Calculated properties

formula & case & theory & remark & Gibbs free energy of reaction at 25 °C [kJ mol⁻¹] \\
\hline
aqueous reaction H3PO4 + Zn(OH)(SH)(H2O)2 → Zn(OH)(OP(O)(OH)2)(H2O)2 + H2S & undissociated molecules at 1 mol/L in pure water, no explicit solvent & PBE0-D3(BJ)/SMD//B3LYP-D4 & checked against only a few measurements & -21.2 \\
conversion of SiF$_{3}$(PH$_{2}$) and H$_{2}$O to SiF$_{3}$(OH) and PH$_{3}$ in an aqueous medium & undissociated molecules at 1 mol/L in pure water, no explicit solvent & DLPNO-CCSD(T)/CBS//B3LYP-D4 plus ωB97M-V/SMD solvation & checked against only a few measurements & -92.6 \\